Computed values

1. amorphous InGaZnO4 (cooled at 3 K/ps), O atom (bonded to 3 In and 1 Ga at 1.86 to 2.31 Å), defect-free, quenched sample 1: DFT-r2SCAN (remark: such values missed their lab check; a learned potential made the glass) NQCC C_Q for ¹⁷O -1.88 MHz, EFG asymmetry parameter η 0.55